{"compound": "splitting of SnF3-OSn(OH)3 (SnO2 model cluster) at the Sn–O bond by H2O2 (its O–O bond remaining unbroken) under aqueous conditions", "system": "3 further explicit waters, etchant at 1 mol/L, a path on which the metal first binds the new group", "method": "ωB97M-V/C-PCM//B3LYP-D4", "remark": "this method missed its lab check; the change with temperature is unreliable; the metal has fewer neighbors than in many solids, so may react far more easily than its film; the metal may hold too few waters; ωB97M-V's barriers on metals are below measured ones; forms with a further bridge, which can be much lower, were left out", "decadic logarithm of the Eyring–Polanyi rate per bond in s⁻¹ at 80 °C with etchant at 1 mol dm⁻³": 3.3}
{"compound": "gas-phase conversion of Hf(CH3O)2Cl2 to Hf(CH3O)3Cl via protonolysis by CH3OH with release of HCl", "method": "ωB97M-V//ωB97X-D3(BJ)", "remark": "this method missed its lab check on activation energies; the saddle lies below the separated products", "activation enthalpy at 298 K relative to the separated reactants on the singlet surface [kJ mol⁻¹]": 8.6}
{"compound": "monoclinic Al3N4Y", "space_group": "Cm, no. 8", "system": "Ce substituting for Y, an ordered alloy", "method": "r2SCAN with HSE06 band edges", "remark": "less sure for a partly filled d or f shell; the host's gap may be too narrow; not checked against measurements", "E(+1/0) - E_VBM [eV]": 2.49, "E_CBM - E(+1/0) [eV]": 1.22}
{"compound": "a 4-atom Sb cluster on Ru(0001), with a full layer of H in fcc hollows", "system": "unreacted with the surface", "method": "r2SCAN+rVV10", "remark": "this method missed its lab check", "energy of the heaped or upright form relative to the flat-lying form [eV]": 1.83}
{"compound": "hafnium zirconate", "space_group": "Pc, no. 7", "system": "Sr substituting for Hf, net spin 1 μB at charge -1 and 0 μB at charge -2", "method": "HSE06", "remark": "one charge is never the lowest (negative U)", "ΔQ (-1/-2) [amu^½ Å]": 3.23, "maximum atomic displacement between charge states -1 and -2 [Å]": 0.28}
{"compound": "hexagonal carborundum", "space_group": "P63mc, no. 186", "system": "arsenic on the silicon sublattice at a threading edge dislocation with b = 1/3⟨11-20⟩, 4H polytype, Burgers vector 1/3⟨11-20⟩, line along [0001], glide plane (1-100), lowest core structure found, one defect per 10.1 Å of line", "method": "dielectric-dependent r2SCAN hybrid on r2SCAN geometries", "remark": "the same calculation in r2SCAN missed its lab check in Si; may not be converged with the cell's size; a better reconstructed core would probably bind less", "defect–dislocation binding energy at midgap EF, q = 0 at the core and q = +1 in the bulk, positive for attraction [eV]": 1.64}
{"compound": "a-InGaZnO (In:Ga:Zn = 2:1:3)", "system": "O atom (neighbours Ga at 1.92 Å (which has 5 O), Zn at 1.98 Å (5 O), Zn at 1.98 Å (4 O), Ga at 2.14 Å (4 O); 2.7 Å from the defect) at an O vacancy (charge 0; the missing O was bonded to 1 In, 1 Ga and 2 Zn; nearest metals Ga at 1.7 Å, In at 1.9 Å, Zn at 2.0 Å, Zn at 2.6 Å and Ga at 2.8 Å), 1 eV broadening, energy scale calibrated to ZnO's measured peak", "method": "r2SCAN with half a core hole", "remark": "such values missed their lab check; a learned potential made the glass; it may ionize in a larger cell", "O K-edge absorption threshold (taken at a cross-section of 0.25 Mb) [eV]": 531.68, "normalized first moment of the O K-edge XAS spectrum over 528–548 eV [eV]": 539.24, "position of the 1st of 3 absorption peaks at the O K edge [eV]": 533.2, "photon energy of O K-edge absorption peak 2 of 3 [eV]": 540.1, "O K-edge absorption peak energy (3rd of 3 peaks) [eV]": 542.3}
{"compound": "α-quartz silicon(IV) oxide", "system": "complex of Ga substituting for Si and Ge substituting for Si, charge +1, spin 1, about C1 symmetry, nucleus: Si with 4 O at 1.58 to 1.70 Å, 3.57 Å from the atom with the most spin", "method": "HSE06", "remark": "the isotropic part lacks core polarization", "smallest-magnitude principal value of the ²⁹Si hyperfine tensor [MHz]": 14.7, "middle principal silicon-29 HFC value by magnitude [MHz]": 15.3, "²⁹Si HF tensor principal value Aii (largest in magnitude) [MHz]": 16.2}
{"compound": "gas-phase dissociation CoFCl(tmeda) → CoFCl + tmeda", "system": "tmeda: tetramethylethylenediamine", "method": "r2SCAN-D4//ωB97X-D3(BJ)", "remark": "not checked against measurements", "BDE(0 K) [eV]": 2.35}
{"compound": "Si–Si bond-breaking reaction of NH4⁺/F⁻ with Si(SiH3)3-SiH3, a cluster model for silicon, in water", "system": "3 further explicit waters, etchant at 1 mol/L, its parts already together, direct path with no adduct", "method": "PBE0-D3(BJ)/SMD//B3LYP-D4", "remark": "this method missed its lab check", "complexation free energy at 25 °C (reactant complex minus separated reactants) [kJ mol⁻¹]": 29.9, "free energy at 25 °C of the bond-cleaved intermediate with a new group on the centre, relative to the isolated reactants [kJ mol⁻¹]": 125.4, "Gibbs energy ΔG of transition state 2 (transfer of hydrogen) relative to the infinitely separated reactants at 25 °C [kJ mol⁻¹]": 138.2, "free energy of the product complex with respect to the isolated reactants at 25 °C [kJ mol⁻¹]": 36.0}
{"compound": "SiH2I adsorbed on a Co/Si-terminated CoSi(100) slab already carrying 3.2 Me-amd per nm²", "system": "1.56 nm² cell, Me-amd: N,N'-dimethylacetamidinate", "method": "RPBE//rev-vdW-DF2", "remark": "the same calculation in rev-vdW-DF2 missed its lab check on clean surfaces; the layer has a lower arrangement that the search missed", "formation energy taking SiH4(g), HI(g) and H2(g) as reference states [eV]": -0.11}
{"compound": "B(CH3)2(OH) + H2O → B(CH3)(OH)2 + CH4 protolysis transition state in the gas phase", "system": "singlet path", "method": "ωB97X-D3(BJ)", "length of the breaking B–C bond [Å]": 1.83, "Mayer bond order (MBO) of the B–C bond being broken": 0.71, "length of the breaking H–O bond [Å]": 1.22, "Mayer bond order (MBO) of the H–O bond being broken": 0.47, "length of the forming B–O bond [Å]": 1.61, "BO_Mayer(B–O) of the forming bond": 0.75}
{"compound": "Si at the coincidence-site interface joining Ru(0001) to TiN(001)", "system": "one solute atom per 1.01 nm², matched at 16:11 surface cells, rotated by 4.3°, TiN strained by 3.1% and -0.2%", "method": "RPBE", "remark": "the same calculation in r2SCAN missed its lab check; an idealized interface, with no sites tried inside the TiN", "Rice-Wang change in work of separation per solute atom, solute on the TiN fracture surface (negative if embrittling) [eV]": 2.35}
{"compound": "Rh(acac)(cod) adsorbed on Rh(111) precovered with 4.5 C2H5 per nm²", "system": "1.57 nm² cell, acac: acetylacetonate, cod: 1,5-cyclooctadiene", "method": "r2SCAN+rVV10//rev-vdW-DF2", "remark": "the same calculation in rev-vdW-DF2 missed its lab check on clean surfaces; the slab's lower magnetic state isn't used", "chemisorption or physisorption energy (negative if bound) [eV]": -1.02}
{"compound": "monoclinic hafnium dioxide", "system": "complex of Sn substituting for Hf and Ta substituting for Hf, charge 0, spin 1/2, about C1 symmetry, nucleus: O with 3 Hf at 2.10 to 2.21 Å and 1 Sn at 2.36 Å, 2.36 Å from the atom with the most spin", "method": "PBEsol on HSE06 geometries", "remark": "this charge is never the stable one", "isotropic hyperfine interaction with the oxygen-17 nucleus [MHz]": -53.5, "uniaxial hyperfine constant b of the oxygen-17 nucleus (A∥ = a + 2b) [MHz]": -6.55, "¹⁷O NQCC [MHz]": -1.56, "Voronoi spin population of the atom [electrons]": 0.059}
{"compound": "cubic gallium monoarsenide", "system": "Au substituting for Ga, charge +1, spin 3/2, about C3v symmetry", "method": "DD-PBE0 on HSE06 geometries", "remark": "the ground state is unsure", "total spin population on the As atoms [electrons]": 2.17, "total spin population on the Au atoms [electrons]": 0.41, "total spin population on the Ga atoms [electrons]": 0.42}
{"compound": "the aqueous reaction H3PO4 + Ti(OH)3(OTiF2(OH)) → TiF2(OH)(OP(O)(OH)2) + Ti(OH)4", "system": "undissociated molecules at 1 mol/L in pure water, no explicit solvent", "method": "PBE0-D3(BJ)/SMD//B3LYP-D4", "remark": "checked against only a few measurements", "reaction free energy at 25 °C [kJ mol⁻¹]": 12.8}
{"compound": "reaction of the HF2⁻ anion with Si(OH)2F–OSiH3 (model compound for SiO2) that cleaves the Si–O linkage in water", "system": "4 further explicit waters, etchant at 1 mol/L, associative path", "method": "ωB97M-V/SMD//B3LYP-D4", "remark": "this method missed its lab check", "gas-phase electronic contribution to ΔG‡ at 25 °C [kJ mol⁻¹]": -77.4, "continuum solvation correction ΔΔG_solv to the free-energy barrier at 25 °C [kJ mol⁻¹]": 37.0, "ΔZPE‡ at 25 °C [kJ mol⁻¹]": 15.0, "ΔH‡_thermal (25 °C, excl. ZPE) [kJ mol⁻¹]": -1.8, "ΔG‡ − ΔH‡ at 25 °C (entropic term, −TΔS‡) [kJ mol⁻¹]": 56.1}
{"compound": "the reaction WBr5(g) + 5/2 HCHO(g) → W(s) + 5/2 CO(g) + 5 HBr(g)", "method": "optB88-vdW//rev-vdW-DF2", "remark": "this method missed its lab check, putting depositions too far uphill", "reaction energy (electronic) [eV]": 2.22, "Gibbs reaction energy at 200 °C, all gases at 1 bar each [eV]": -0.81, "Gibbs reaction energy at 300 °C, all gases at 1 bar each [eV]": -1.34, "Gibbs reaction energy at 400 °C, all gases at 1 bar each [eV]": -1.87}
{"compound": "OH-terminated wurtzite ZnO(0001) (5.6 bridging OH nm⁻²)", "system": "band of the Zn-O stretch of OH bonded to Mo and Zn (one mode per cell) at the reacting site after the step O-H* + MoO2Cl2 → O-MoO2Cl* + HCl, 1.1 nm² cell", "method": "rev-vdW-DF2", "remark": "such values missed their lab check in r2SCAN+rVV10; the slab has an unscreened polarization field; the product may have lower forms", "vibrational frequency in the harmonic approximation [cm-1]": 336}
{"compound": "an O vacancy with added N near the interface of Al2O3 on In0.5Ga0.5As(110)", "system": "0.3 Å into the amorphous Al2O3 from interface 1, the upper (110) face of In0.5Ga0.5As against Al2O3", "method": "HSE06", "remark": "one site in one model; this method missed its lab check", "isotropic part of the 75As hyperfine tensor at the atom with the largest spin, charge state +2 [MHz]": 30.6}
{"compound": "amorphous Ga-Zn-O with Ga:Zn = 1:2", "system": "O atom (of a hydroxyl; neighbours Ga at 1.88 Å (which has 4 O), Zn at 1.99 Å (4 O); H at 0.989 Å; 0.99 Å from the defect) at interstitial H (charge +1; as a hydroxyl; nearest metals Ga at 2.4 Å, Zn at 2.4 Å, Zn at 2.4 Å, Zn at 2.7 Å and Zn at 2.9 Å), 1 eV broadening, energy scale calibrated to ZnO's measured peak", "method": "r2SCAN with a full core hole", "remark": "such values missed their lab check; a learned potential made the glass; includes a lasting rearrangement of the glass", "O K-edge absorption threshold (taken at a cross-section of 0.25 Mb) [eV]": 533.94, "normalized first moment of the O K-edge XAS spectrum over 528–548 eV [eV]": 539.69, "photon energy at the only peak of the oxygen K-edge X-ray absorption spectrum [eV]": 538.6}
{"compound": "the reaction Al(C2H5)3I* → Al(C2H5)2I* + C2H5* on Al/Sc-terminated Al3Sc(111)", "method": "harmonic transition-state theory on rev-vdW-DF2", "remark": "this method missed its lab check on barriers; the barrier may be far too high, as the top wasn't joined to the reactant; no saddle, as the path falls straight to the products", "log10 of the forward rate constant in s⁻¹ at 200 °C": 6.4, "log10 of the forward rate constant in s⁻¹ at 300 °C": 7.3, "log10 of the forward rate constant in s⁻¹ at 400 °C": 7.8}
{"compound": "substitutional indium (In_Hf) near the interface in an amorphous HfO2-on-In2O3 stack, both layers amorphous", "system": "0.4 Å into the amorphous HfO2 from interface 1, at a site bonded to 6 O", "method": "HSE06", "remark": "one site in one model; involves a charge at which the stack's own anions bond to each other; not converged with the cell's size; this method missed its lab check; includes rebonding", "ΔQ (+1/-1) [amu^½ Å]": 18.6}
{"compound": "C", "space_group": "Fd-3m", "system": "Sn on C's site next to interstitial C, in its lowest form at each charge", "method": "HSE06", "remark": "depends on the cell's size; the spin is unsure", "relaxation volume in charge state 0 [Å³]": 26.6, "lowest (most negative or least positive) strain derivative of the formation energy among defect orientations, (001) biaxial tension, q = 0 [meV/%]": -1569, "(dE_f/dε_∥)_max over orientations, (001) biaxial strain, tension positive, q = 0 [meV/%]": -982, "rate of change of the formation energy with uniaxial-stress tensile strain along [110], q = 0, lowest value over orientations [meV/%]": -851, "highest slope of formation energy vs. tensile strain among defect orientations, uniaxial stress along [110], charge 0 [meV/%]": -454}
{"compound": "amorphous In-Ga-Zn oxide (In:Ga:Zn = 4:2:3)", "system": "O atom (bonded to 3 In and 1 Zn; 3.27 Å from the defect) at an O vacancy with one H 3.4 Å away (charge -1; as H on metal; the missing O was bonded to 1 In, 1 Ga and 2 Zn; the metals nearest to the vacant site are In at 1.4 Å, In at 2.1 Å, In at 2.1 Å, Zn at 3.0 Å and Ga at 3.4 Å)", "method": "r²SCAN", "remark": "not checked against measurements; a learned potential made the glass; metals trap two of the electrons, and in HSE06 such forms are almost never as stable as charge +1; without the cell's charged background, about 0.2 eV higher per unit of positive charge; with the core hole its sign may differ", "initial-state O 1s core-level binding energy shift relative to the O average in the defect-free film [eV]": 0.06, "O 1s binding energy shift in the initial-state approximation, relative to the same atom without the defect [eV]": -0.26}
{"compound": "the gas-phase ligand exchange GaH2(C2H5) + AlH3 → GaH3 + AlH2(C2H5)", "method": "ωB97M-V//ωB97X-D3(BJ)", "remark": "not checked against measurements", "molar reaction enthalpy ΔrH at T = 298 K [kJ mol⁻¹]": -8.7, "reaction Gibbs free energy (T = 100 °C, p = 1 bar) [kJ mol⁻¹]": -9.5, "reaction Gibbs free energy (T = 200 °C, p = 1 bar) [kJ mol⁻¹]": -9.7, "reaction Gibbs free energy (T = 300 °C, p = 1 bar) [kJ mol⁻¹]": -9.9, "reaction Gibbs free energy (T = 400 °C, p = 1 bar) [kJ mol⁻¹]": -10.0}
{"compound": "V at the Σ11 (113)[1-10] symmetric tilt grain boundary of fcc Cu", "system": "substituting on the most open Cu site, one solute atom per 0.85 nm²", "method": "r²SCAN", "remark": "this method missed its lab check", "solute segregation energy, referenced to a substitutional site in bulk Cu (negative values favour segregation) [eV]": -0.10}
{"compound": "bare tetragonal SrTiO3(001), SrO-ended", "system": "ordered monolayer of the alcohol C12H26O (R-OH → RO* + H*, R = dodecyl, H* on a surface anion), 3.3 molecules per nm², 1 per cell", "method": "rev-vdW-DF2", "remark": "not checked against measurements", "average reaction energy per adsorbate (uncoated surface and gas as reference, negative = favourable) [eV]": -2.20, "reaction energy per unit area relative to the uncoated surface and gas-phase molecules (negative = favorable) [eV/nm²]": -7.3}
{"compound": "reaction Ta((CH3)3CN)(N(CH3)2)3(NH3)* → Ta((CH3)3CN)(N(CH3)2)3(NH2)* + H* on N-terminated ε-TaN(10-11)", "method": "harmonic transition-state theory on rev-vdW-DF2", "remark": "this method missed its lab check on barriers; a pose with a barely broken bond is lower; further bonds break past the saddle", "log10 of the forward rate constant in s⁻¹ at 200 °C": 10.6, "log10 of the forward rate constant in s⁻¹ at 300 °C": 11.1, "log10 of the forward rate constant in s⁻¹ at 400 °C": 11.4}
{"compound": "an O vacancy with added H near the interface of amorphous HfO2 on amorphous InGaZnO4", "system": "2.0 Å into the amorphous InGaZnO4 from interface 2", "method": "HSE06", "remark": "one site in one model; a nearby site is lower; a lower state of another sort isn't counted; a lower structure may be missing; the passivant doesn't stay bonded at the defect; includes a wider rearrangement of the stack; its depth differs with its charge; not checked against measurements", "passivation reaction energy referenced to H2 molecules, with the Fermi level at mid-gap of amorphous InGaZnO4 (negative = exothermic) [eV]": -1.79}
{"compound": "amorphous HfO2 on amorphous In3GaZn2O8", "system": "O atom (bonded to 1 Zn at 1.95 Å and 2 Hf at 2.09 to 2.16 Å; 3.1 Å from the defect's centre; 0.2 Å into the amorphous HfO2 from the interface) at interstitial O (charge -2; 0.8 Å into the amorphous In3GaZn2O8 from the interface) in a stack", "method": "HSE06", "remark": "one small model of the interface; includes a wider rearrangement of the stack", "ground-state O partial charge from intrinsic atomic orbitals [e]": -0.99}